{"compound": "bixbyite diindium trioxide", "system": "Mg replacing In adjacent to a F interstitial defect (Mg_In–Fᵢ), charge -1, spin 1/2, on the In site with 6 O at a mean 2.18 Å, about C1 symmetry, nucleus: In with 6 O at 2.15 to 2.28 Å and 1 F at 2.16 Å, 2.18 Å from the atom with the most spin", "method": "DFT-HSE06", "remark": "a lower, rearranged state exists; the isotropic part lacks core polarization", "indium-115 isotropic HFC constant [MHz]": -80.4, "¹¹⁵In anisotropic HF coupling A_aniso (A∥ = A_iso + 2A_aniso) [MHz]": -1.70}
{"compound": "amorphous gallium zinc oxide with an atomic Ga:Zn ratio of 2:1", "system": "Ga atom (bonded to 4 O; 3.90 Å from the defect) at an O vacancy (charge 0; the missing O was bonded to 2 Ga and 1 Zn; nearest metals Ga at 1.4 Å, Zn at 1.7 Å, Ga at 1.8 Å, Zn at 3.3 Å and Ga at 3.5 Å)", "method": "HSE06 on r2SCAN geometries", "remark": "such values missed their lab check; a learned potential made the glass", "⁷¹Ga quadrupolar coupling constant C_Q [MHz]": -18.1}
{"compound": "amorphous In-Ga-Zn oxide (In:Ga:Zn = 1:1:4)", "system": "Ga atom (neighbours O at 1.83, 1.85 and 1.87 Å; H at 1.61 Å; nearest metal Zn at 3.02 Å; 1.61 Å from the defect) at an O vacancy holding one H (charge +1; as H on metal; the missing O was bonded to 2 Ga and 2 Zn; nearest metals Ga at 1.8 Å, Ga at 1.9 Å, Zn at 2.5 Å, Zn at 2.7 Å and Zn at 3.3 Å)", "method": "r2SCAN ΔSCF", "remark": "not checked against measurements; a learned potential made the glass; includes a lasting rearrangement of the glass; without the cell's charged background, about 0.2 eV higher per unit of positive charge", "Ga 2p core-level shift (CLS) from the mean Ga binding energy in the pristine film [eV]": 0.28}
{"compound": "vacancy-compensated Zn-doped Pca2₁ ZrO₂, Zn on 3.12% of cation sites and vacancies on 1.56% of O sites", "system": "+2% biaxially strained (111) film, disorder represented by a single Zr₃₁ZnO₆₃ SQS, concerted polarization flip, polar and spacer layers exchanging roles", "method": "DFT (LDA)", "remark": "the same calculation in r2SCAN+rVV10 missed its lab check; real films switch at far lower fields", "intrinsic switching field from the maximum slope of the energy path, forward [MV/cm]": 7.3, "backward intrinsic coercive field (maximum-slope estimate from the switching path) [MV/cm]": 5.4}
{"compound": "Si-N bond scission by aqueous HF in Si(NH₂)₂(OH)-NHSiH₃ (a model cluster for Si3N4)", "system": "A-type (associative) path, +1 explicit H2O, 1 M etchant", "method": "LC-ωPBE-D3(BJ)/SMD//B3LYP-D4", "remark": "this method missed its lab check", "free energy of the product complex with respect to the isolated reactants at 25 °C [kJ/mol]": -73.9}
{"compound": "splitting of W(CO)₄* into co-products W(CO)₃* and CO* on the (110) face of tungsten", "method": "r2SCAN+rVV10//rev-vdW-DF2", "remark": "the same calculation in rev-vdW-DF2 missed its lab check; a ligand is bound by another atom than usual", "activation energy from the adsorbed reactant [eV]": 1.05}
{"compound": "cubic yttrium sesquioxide", "space_group": "Ia-3, #206", "system": "Al replacing Y adjacent to N replacing O (Al_Y–N_O), charge state +2, C1 symmetry", "method": "DFT-r2SCAN", "N-O bond distance at the defect site [Å]": 1.413, "⟨d(Al–O)⟩ over 3 O neighbors of the defect Al [Å]": 1.802, "total spin magnetic moment [μB]": 1}
{"compound": "Ir(cod)Cp(g) + HCOOH(g) → Ir(HCOO)(cod)(g) + CpH(g)", "system": "cod: 1,5-cyclooctadiene", "method": "ωB97M-V//ωB97X-D3(BJ)", "remark": "this method missed its lab check on transition metals' reaction enthalpies", "enthalpy change of the reaction at 298 K [kJ/mol]": 90.6, "ΔG_rxn (100 °C, 1 bar) [kJ/mol]": 89.0, "ΔG_rxn (200 °C, 1 bar) [kJ/mol]": 88.5, "ΔG_rxn (300 °C, 1 bar) [kJ/mol]": 88.0, "ΔG_rxn (400 °C, 1 bar) [kJ/mol]": 87.4}
{"compound": "gold dialuminide", "space_group": "Fm-3m, #225", "system": "B bound to the Au vacancy, B coordinated by 8 Al", "method": "DFT-r2SCAN", "remark": "not checked against measurements; the lowest interstitial has a host atom off its site, which may take a high barrier to reach", "ZPE-uncorrected E_bind(B_i–vacancy) with attraction taken as positive [eV]": 3.86, "interstitial B–vacancy binding energy including zero-point energy (positive = attractive) [eV]": 3.86}
{"compound": "reaction MoH2(EtCp)2* → MoH2(cyclo[C(CHCH3)CHCHCHCH])(EtCp)* + H* on Mo(110) precovered with 9.1 NH per nm²", "system": "surface cell area 1.75 nm²", "method": "rev-vdW-DF2", "remark": "this method missed its lab check on clean surfaces' barriers; the layer rearranges into a higher form than its reference, and a lower one may exist; an adsorbate's ring lies on the surface, and has nearly left its metal; the layer has a lower arrangement that the search missed", "activation energy from the adsorbed reactant [eV]": 0.50}
{"compound": "α-cristobalite SiO₂(101) at a hydroxyl coverage of 4.9 nm⁻² (one OH per silanol Si)", "system": "reaction B-O-H* + Sn(NMe2)4 → B-O-Sn(NMe2)3* + HNMe2 (next cycle's ligand exchange; following O-H* + BCl3 → O-BCl2* + HCl and then O-BCl2* + H2O → O-BCl(OH)* + HCl and then O-BCl(OH)* + H2O → O-B(OH)2* + HCl; the grafted B is bonded to one O of the surface), 1.63 nm² supercell", "method": "rev-vdW-DF2//r2SCAN+rVV10", "remark": "not checked against measurements", "adsorption energy E_ads of the reactant (negative = exothermic) [eV]": -1.46, "ΔE from infinitely separated reactants to infinitely separated products [eV]": -0.71, "energy of the separated products relative to the separated reactants for the best site identified [eV]": -1.10, "ΔE (separated reactants → adsorbed products, before desorption) [eV]": -2.15, "ΔE for desorption of the volatile product [eV]": 1.44}
{"compound": "O/Ir(111) at θ = 1/4 ML, fcc hollow sites, (2×2)", "system": "band of the C-C stretch of CH bonded to two C and Ru (mixed with the bend of CH bonded to two C and Ru; the higher in wavenumber of 2 such; 2 modes per cell) at the reacting site after the step RuCp2 → Ru(C5H5)* + C5H5*, cell area 1.0 nm²", "method": "DFT-PBEsol", "remark": "the product may have lower forms", "mean length of the bonds involved in the stretch [Å]": 1.432}
{"compound": "3C-carborundum", "space_group": "F-43m, #216", "system": "P replacing Si adjacent to a vacancy on the Si sublattice (P_Si–V_Si), 3C polytype, charge -1, spin 1, about Cs symmetry, nucleus: C with 3 Si at 1.82 to 1.83 Å, 3.32 Å from the atom with the most spin", "method": "DD-PBE0 on HSE06 geometries", "isotropic ¹³C hyperfine coupling constant [MHz]": 60.2, "dipolar ¹³C hyperfine coupling constant T (A∥ = a_iso + 2T) [MHz]": 22.0, "atomic spin population (Voronoi partitioning) [electrons]": 0.503}
{"compound": "(2×1)-reconstructed Si₀.₅Ge₀.₅(100) surface with each dimer atom terminated by one fluorine atom", "system": "etch step H(g) → H (on the site's neighbour Si), with the surface's Ge-Si parted (the first reaction of H• near the Si-Si back bond of (*GeF)(*Si)2SiF), near the site: one Si that starts bonded to Si at 2.35, Ge at 2.40, Ge at 2.40 and Ge at 2.40 Å, 1.22 nm² cell", "method": "r2SCAN+rVV10", "remark": "this method missed its lab check on barriers; another bond may react more easily; no saddle was found; one random arrangement of the alloy; semilocal DFT tends to lower or remove radicals' barriers", "activation energy Ea referenced to the path's starting point [eV]": 0.00}
{"compound": "amorphous InGaZnO_x (In/Ga/Zn molar ratio 4/1/1)", "system": "O atom (bonded to 3 In; to 4 In without the defect; 3.02 Å from the defect) at an O vacancy holding one H (charge -1; as H on metal; the missing O was bonded to 3 In; nearest metals In at 2.0 Å, In at 2.1 Å, In at 2.3 Å, In at 3.1 Å and In at 3.3 Å)", "method": "HSE06 on r2SCAN geometries", "remark": "such values missed their lab check; a learned potential made the glass; metals trap two of the electrons, and in HSE06 such forms are almost never as stable as charge +1; includes a lasting rearrangement of the glass", "¹⁷O QCC (C_Q) [MHz]": 4.96}
{"compound": "HCO adsorbed on Ru(0001) precovered with 1.9 (MeCp) per nm²", "system": "1.59 nm² cell", "method": "optB88-vdW//rev-vdW-DF2", "remark": "the same calculation in rev-vdW-DF2 missed its lab check on clean surfaces; an adsorbed state may be short-lived", "ΔE_form with CH₄, H₂O and H₂ gases as the energy reference [eV]": 0.98}